We ran r²SCAN+rVV10 on an isolated Au adatom on W(110) under 3% biaxial compressive strain and found that its distance to the nearest W atom (at its lowest site) is 2.66 Å, its height above the clean surface's outermost atom (at its lowest site) is 2.15 Å, its Bader charge (at its lowest site) is -0.51 e and its magnitude of its Hirshfeld spin moment (at its lowest site) is 0.00 μB.